Computed values

Compound, Symmetry, Theory, Average volume per atom [Å³/atom]
orthorhombic Ti2CSi, Pmc21, HSE, 11.6
Zr2CO, R-3m, GGA-PBEsol, 12.3